DFT results

Calculations on Ru at the Σ5 (210)[001] symmetric tilt grain boundary in fcc Ir (one solute atom per 0.83 nm²) with RPBE (remark: the same calculation in r2SCAN missed its lab check) yield a solute binding energy at the most stable site relative to a substitutional site in bulk Ir, negative if bound of -0.01 eV.

With r2SCAN, we obtain for Ti at the coincidence interface between Ir(111) and Ti-terminated TiN(111) (1.02 nm² of interface per solute atom, surface cell ratio 16:13, relative rotation 13.9°, residual TiN strain 0.8% / 0.8%) (remark: not checked against measurements; an idealized interface, with no sites tried inside the TiN) a solute binding energy at the most stable site relative to a substitutional site in bulk Ir, negative if bound of 0.18 eV.